Computed values

compound  space group  theory  result
Y2Te3  R-3m  r2SCAN+D4  density 5.32 g/cm³; energy above competing phases 74 meV/atom
C3 Nb1 Ta1 Ti1  Imm2, orthorhombic  DFT-r2SCAN  density 9.12 g/cm³; energy above competing phases 1 meV/atom; cohesive energy 7.80 eV/atom; states at Fermi level 0.31 per eV per atom
Gd2 H3 N1  I-42d, tetragonal  DFT-r2SCAN  density 6.86 g/cm³; energy above competing phases 44 meV/atom; cohesive energy 4.31 eV/atom
F6 Ga1 Hg3  R-3m, rhombohedral  r2SCAN+rVV10  density 7.49 g/cm³; energy above competing phases 128 meV/atom; cohesive energy 2.93 eV/atom
Ca2Ge3O8  C2/m  DFT-r2SCAN  density 4.68 g/cm³; cohesive energy 5.33 eV/atom
TaMn4Cu27  R3m  DFT-r2SCAN  density 9.16 g/cm³; energy above competing phases 101 meV/atom; cohesive energy 3.86 eV/atom; states at Fermi level 0.49 per eV per atom
Bi12 Ir1 O24 Y3  R-3, rhombohedral  DFT-r2SCAN  density 8.27 g/cm³; cohesive energy 4.52 eV/atom
Al1 As1 Li1  P-3m1, trigonal  DFT-r2SCAN  density 3.07 g/cm³; energy above competing phases 51 meV/atom
Cl7 Rh1 Ti1  Pnnn, orthorhombic  r2SCAN+U  density 2.72 g/cm³; energy above competing phases 65 meV/atom
Al2 As1 P1  Pna2_1, orthorhombic  r2SCAN+rVV10  density 3.08 g/cm³; energy above competing phases 8 meV/atom; cohesive energy 4.18 eV/atom
Mo1 O6 W1  P2_1/c, monoclinic  r2SCAN+U  density 5.59 g/cm³; energy above competing phases 32 meV/atom
B1 Na1 O4 Si1  Cc, monoclinic  DFT-r2SCAN  density 2.88 g/cm³; energy above competing phases 23 meV/atom; cohesive energy 6.03 eV/atom
N9 Nb2 Ti7  R-3m, rhombohedral  DFT-r2SCAN  density 6.13 g/cm³; energy above competing phases 5 meV/atom; cohesive energy 6.73 eV/atom; states at Fermi level 0.42 per eV per atom
Be4 Hf10 Hg1 Si8 Ta2 Te4  P2/m, monoclinic  r2SCAN+rVV10  density 9.42 g/cm³; energy above competing phases 58 meV/atom; cohesive energy 5.85 eV/atom; states at Fermi level 0.31 per eV per atom
Bi15 Cu1 Mo1 O56 Ti15  C2, monoclinic  DFT-r2SCAN  density 7.19 g/cm³; energy above competing phases 26 meV/atom; cohesive energy 5.47 eV/atom
Ba24 O31 Ru1 S1 Zr3  P4mm, tetragonal  DFT-r2SCAN  density 5.54 g/cm³; energy above competing phases 86 meV/atom; cohesive energy 5.55 eV/atom
In5 Rh6 Ta1  P4/mmm, tetragonal  DFT-r2SCAN  density 11.59 g/cm³; energy above competing phases 14 meV/atom; cohesive energy 4.91 eV/atom; states at Fermi level 0.42 per eV per atom
Al1 Mn6 Sn5 Zr1  P-6m2, hexagonal  DFT-r2SCAN  density 7.32 g/cm³; energy above competing phases 21 meV/atom; cohesive energy 3.61 eV/atom; states at Fermi level 0.55 per eV per atom
Al1 O6 Ta1 Ti1  P4_2nm, tetragonal  DFT-r2SCAN  density 6.29 g/cm³; energy above competing phases 25 meV/atom; cohesive energy 6.92 eV/atom
F31 Ge16 P1  P1, triclinic  r2SCAN+D4  density 3.86 g/cm³; energy above competing phases 80 meV/atom
Ni3Pt5  P-3m1  DFT-r2SCAN  density 17.18 g/cm³; energy above competing phases 41 meV/atom; cohesive energy 5.38 eV/atom; states at Fermi level 0.68 per eV per atom
Re5 Sc2 Zr1  R-3m, rhombohedral  DFT-r2SCAN  density 13.17 g/cm³; energy above competing phases 46 meV/atom; cohesive energy 6.76 eV/atom; states at Fermi level 0.56 per eV per atom
Bi1 Nd2 Pr3 Pt2  Fmm2, orthorhombic  DFT-r2SCAN  density 9.33 g/cm³; energy above competing phases 23 meV/atom; states at Fermi level 0.85 per eV per atom
Al2 In1 N3  Cmc2_1, orthorhombic  DFT-r2SCAN  density 4.92 g/cm³; energy above competing phases 8 meV/atom; cohesive energy 5.11 eV/atom